* PdTaF6 (I4/mmm): hybrid DFT (HSE06) theoretical band gap 2.97 eV